ligand redistribution Si(OCH3)4(g) + Zn(C2H5)2(g) → Si(CH2CH3)(OCH3)3(g) + Zn(C2H5)(CH3O)(g) by r2SCAN-D4//ωB97X-D3(BJ) (remark: not checked against measurements) → reaction enthalpy at 298 K 44.5 kJ/mol
Y interstitial in a-La2O3, +3 charge state, average over supercells by DD-PBE0 on r2SCAN geometries (remark: not checked against measurements; a learned potential made the glass; a saddle is unconfirmed; the glass settles at the lowest site, which raises the barrier; a lower path may be missing) → barrier to migrate 10 Å from its lowest site 5.85 eV
monoclinic ZrO2 in P21/c, Ge on Zr's site next to Nb on Zr's site, charge 0, spin 1/2, about C1 symmetry, nucleus: O with 3 Zr at 2.09 to 2.17 Å, 2.54 Å from the atom with the most spin by r2SCAN on HSE06 geometries (remark: this charge is never the stable one) → quadrupole coupling eQVzz/h of ¹⁷O -1.30 MHz, net spin on the atom (in its Voronoi cell) 0.045 electrons
gold segregated at the Mo(110)∥Ru(0001) coincidence interface, area per solute 1.05 nm², surface cell ratio 15:16, relative rotation 24.7°, residual Ru strain 3% / 0.9% by r2SCAN meta-GGA (remark: not checked against measurements; an idealized interface, with no sites tried inside the Ru) → free-surface segregation energy from a substitutional site in bulk Mo (negative if bound) (solute on the Mo fracture surface) -1.75 eV
indium gallium oxide (amorphous, 1 In per 5 Ga), O atom (bonded to 3 Ga; 2.50 Å from the defect) at an O vacancy with two H 3.9 and 4.1 Å away (charge 0; as two H on metals; the missing O was bonded to 3 Ga; the metals nearest to the vacant site are Ga at 2.1 Å, Ga at 2.1 Å, Ga at 2.8 Å, Ga at 2.9 Å and Ga at 2.9 Å) by HSE06 on r2SCAN geometries (remark: such values missed their lab check; a learned potential made the glass; includes a lasting rearrangement of the glass) → quadrupole coupling C_Q of ¹⁷O 5.68 MHz
shorted MIM capacitor with a wurtzite Al0.67Sc0.33N(0001) dielectric and Mo(110) electrodes, 8 cation planes thick, ordered alloy with zigzag chains of the rarer cation, bcc Mo strained to fit the film, abrupt single-domain model, with 1/3 N removed for each outermost cation at its top interface, polarized toward the top interface, at the interface that the polarization points toward by r2SCAN+rVV10 (remark: not checked against measurements) → areal density of contacts from the film's N to the electrode's Mo 1.2 per nm², shortest length of contacts from the film's N to the electrode's Mo 2.56 Å, mean length of contacts from the film's N to the electrode's Mo 2.56 Å, areal density of contacts from the film's Al to the electrode's Mo 21.7 per nm², shortest length of contacts from the film's Al to the electrode's Mo 2.63 Å, mean length of contacts from the film's Al to the electrode's Mo 2.89 Å
the reactant complex of the gas-phase abstraction WH2Cp2 + CF3 → WHCp2 + CHF3, doublet by ωB97X-D3(BJ) → entropy at 298 K and 1 bar relative to the separated reactants -160.3 J/(mol K), W-C distance (additional bond between the two reactants) 2.53 Å, W-C Mayer bond order (additional bond between the two reactants) 0.58, total Hirshfeld charge on the first reactant's atoms 0.33 e, net spin population on the first reactant's atoms 0.76
gallium zinc oxide (amorphous, 5 Ga per 1 Zn), Ga atom (bonded to 4 O; 3.25 Å from the defect) at an O vacancy holding one H (charge -1; as H on metal; the missing O was bonded to 3 Ga; nearest metals Ga at 1.6 Å, Ga at 1.7 Å, Ga at 2.2 Å, Ga at 3.2 Å and Ga at 3.3 Å) by r2SCAN meta-GGA (remark: not checked against measurements; a learned potential made the glass; metals trap two of the electrons; without the cell's charged background, about 0.2 eV higher per unit of positive charge; with the core hole its sign may differ) → initial-state Ga 1s binding-energy shift (relative to its element's mean in the defect-free film) -0.15 eV, initial-state Ga 1s binding-energy shift (relative to the same atom without the defect) -0.08 eV
HfZrO4 (hafnium zirconate) in Pc, monoclinic, defect pair of W at the Hf position and H in an interstitial position, polar orthorhombic phase, Hf and Zr in alternate (001) planes, charge +1, C1 symmetry, local vibrational mode: the 3rd highest of 3, a bend or wag of H across its bond to O by HSE06 at r2SCAN's lattice (remark: may lie within the host's longitudinal optical band) → harmonic wavenumber 834 cm-1
gaseous BBr2I, name: dibromoiodoborane by binary-encounter-Bethe (BEB) theory on G0W0 levels//ωB97X-D3(BJ) (remark: this method missed its lab check) → peak total electron-impact ionization cross section 15.6 Å²
reaction in which HF2⁻ cleaves the Ti–N bond of TiF3-NHTi(OH)3, a model fragment of an oxidised titanium nitride surface, in an aqueous medium, +3 explicit H₂O, c(etchant) = 1 mol/L, metal first coordinates the entering group, alternative to the most favorable path found by PBE0-D3(BJ)/SMD//B3LYP-D4 (remark: this method missed its lab check; rough, as a constrained structure stands in for a saddle; the metal has fewer neighbors than in many solids, so may react far more easily than its film; the metal may hold too few waters; ωB97M-V's barriers on metals are below measured ones; forms with a further bridge, which can be much lower, were left out) → Gibbs energy barrier at 25 °C (largest rise from the reactants or any minimum reached first) 55.7 kJ/mol
a-In–Ga–Zn–O with cation ratio In:Ga:Zn = 3:2:1, O atom (bonded to 3 In and 1 Zn; 3.72 Å from the defect) at an O vacancy (charge 0; the missing O was bonded to 2 In and 1 Ga; nearest metals In at 1.5 Å, In at 1.8 Å, Ga at 2.2 Å, In at 3.6 Å and Ga at 3.7 Å) by r2SCAN meta-GGA (remark: not checked against measurements; a learned potential made the glass; the structure isn't a minimum in HSE06; with the core hole its sign may differ) → initial-state O 1s binding-energy shift (relative to its element's mean in the defect-free film) 0.07 eV, initial-state O 1s binding-energy shift (relative to the same atom without the defect) -0.05 eV
reaction Ni(acac)2* → Ni(CH3C(O)CHC(CH2)O)(acac)* + H* on Ni/Si-terminated NiSi(010) (axes b < a < c), acac: acetylacetonate by r2SCAN+rVV10//rev-vdW-DF2 (remark: the same calculation in rev-vdW-DF2 missed its lab check; the barrier may be far too high, as the path may not begin at the reactant's lowest pose) → activation barrier from the adsorbed reactant 1.11 eV, energy of the transition state relative to the gas-phase reactant -3.03 eV
clean Si-Co-Si trilayer-terminated CoSi2(111), surface Si atom (bonded to 3 Co and 3 Si, and to Cl of the adsorbate; level with the adsorbate-free surface's top heavy atom; one of 3 alike) beside reacted WCl6 (split into Cl5W (on Co and Si) and Cl (on Si)), surface coverage 0.91 nm⁻² by PBEsol ΔSCF on r2SCAN+rVV10 geometries (remark: its lab check passed, but had no case like this; other products may be lower) → core-level Si 2p3/2 binding energy (from the Fermi level, calibrated to one measured line) 99.86 eV, core-level Si 2p3/2 binding-energy shift (relative to the substrate's own line) 0.29 eV
non-crystalline Si3N4 with areal densities of 4.3 fluorine atoms/nm² and 4.3 NH groups/nm², etch step H(g) → H (on the site's neighbour N), with the surface's Si-N parted (the first reaction of H• near the Si-N back bond of (*N)2SiF2; once the site has reacted with 1 HF), near the site: one N that starts bonded to Si at 1.72, Si at 1.74 and Si at 1.77 Å, 1.16 nm² cell by transition-state theory on RPBE//r2SCAN+rVV10 (remark: r2SCAN+rVV10 missed its lab check on barriers; another bond may react more easily; its edge-sharing tetrahedra may be unusually reactive; one patch of a glass that a learned potential made; one site of one small amorphous model; semilocal DFT tends to lower or remove radicals' barriers; the surface is metastable, as it has a lower form) → log10 of the rate of crossing the barrier in s⁻¹ (from the gas at 1 Torr, per free site, 25 °C) -4.8, log10 of the rate of crossing the barrier in s⁻¹ (from the gas at 1 Torr, per free site, 250 °C) -0.7, log10 of the rate of crossing the barrier in s⁻¹ (from the gas at 1 Torr, per free site, 600 °C) 1.5
indium zinc oxide (amorphous, 1 In per 3 Zn), O atom (bonded to 1 In and 3 Zn; 3.27 Å from the defect) at interstitial H (charge +1; as a hydroxyl; nearest metals Zn at 2.3 Å, Zn at 2.4 Å, In at 2.7 Å, Zn at 2.9 Å and Zn at 3.2 Å) by HSE06 on r2SCAN geometries (remark: such values missed their lab check; a learned potential made the glass; includes a lasting rearrangement of the glass) → quadrupole coupling C_Q of ¹⁷O -3.08 MHz
elementary step Pt(CH3)(CO)* + * → Pt(CO)* + CH3* on Pt(111) by harmonic transition-state theory on rev-vdW-DF2 (remark: this method missed its lab check on barriers) → log10 of the forward rate constant in s⁻¹ (200 °C) 7.9, log10 of the forward rate constant in s⁻¹ (300 °C) 8.7, log10 of the forward rate constant in s⁻¹ (400 °C) 9.2, log10 of the backward rate constant in s⁻¹ (300 °C, per site at unit coverages) 8.0
the reaction HF* → F* + H* on Si-terminated Mo3Si(110) precovered with 17.7 F per nm², 1.35 nm² cell by harmonic transition-state theory on r2SCAN+rVV10//rev-vdW-DF2 (remark: the same calculation in rev-vdW-DF2 missed its lab check on clean surfaces' barriers; the surface itself rearranges; the layer rearranges into a higher form than its reference, and a lower one may exist; the barrier may be too high, as the path starts above the reactants' lowest state) → log10 of the backward rate constant in s⁻¹ (300 °C, per site at unit coverages) -2.1
alpha-aluminum(III) oxide, defect pair of Si at the Al position and a native O interstitial, charge -3, atom: Al with 6 O at 1.92 to 2.26 Å and 1 Si at 2.40 Å, 2.4 Å from the defect by r2SCAN meta-GGA → Bader charge of Al (ground state) 2.45 e, change in the Bader charge of Al (from the perfect crystal) -0.06 e
aqueous-phase Ge–H bond breaking by F⁻ attack on a GeH(GeH3)F–H cluster representing germanium, 3 additional explicit H₂O, etchant at 1 mol L⁻¹, associative reaction path by B3LYP-D4/C-PCM (remark: this method missed its lab check; a lower path may exist; ωB97M-V's barriers for Ge and SiGe are far above those from measured etch rates) → Gibbs energy rise at 25 °C (between the two points that set ωB97M-V's barrier) 165.4 kJ/mol
Si/Ti co-doped orthorhombic Pbcn HfO2 with 6.25% Si and 6.25% Ti on the cation sites, cell and ions relaxed to zero stress, single Hf28Si2Ti2O64 SQS cell by r2SCAN+rVV10 → effective coordination number of Si 5.8, mean bond length of Si 1.827 Å, effective coordination number of Hf 5.8, mean bond length of Hf 2.077 Å, effective coordination number of Ti 5.7, mean bond length of Ti 1.964 Å
Pca2₁ HfO2 with Y on 6.25% and Ta on 6.25% of the cation sites, (001) film, ε_xx = ε_yy = 0%, single SQS cell (Hf28Y2Ta2O64), lowest unconstrained switching pathway found, 32 f.u. switched by DFT-LDA (remark: not checked against measurements) → switching barrier 36.9 meV per formula unit
ABC-type thermal ALD of Ni on Ni(111) (A = Ni(CO)4, B = O2, C = H2), doses: 10 Pa for 2 s then 100 Pa for 10 s then 100 Pa for 10 s, with 5 s purges by a mean-field microkinetic model on r2SCAN+rVV10//rev-vdW-DF2 (worse than guessing on published processes) (remark: this model missed its lab check; the model has no sink for the precursor's carbon, so any that stays limits growth; saturation is unsure, as dense layers rebuild the surface; unlimited, CVD-like growth from an endless supply of gas) → net Ni growth per cycle (100 °C) 3.5 atoms/nm²
HfS2(P-3m1):Cl_S 2.08%, 6.2×10²⁰ cm⁻³, bulk layered material, ordered neutral dopants, lattice constants fixed at pristine r2SCAN+rVV10 values, SOC neglected by HSE06 on r2SCAN+rVV10 geometries (remark: not checked against measurements) → Fermi level above the conduction band edge (undoped host with as many electrons in rigid bands) 0.112 eV, density of states at the Fermi level (undoped host with as many electrons in rigid bands) 9.9e+21 per eV per cm³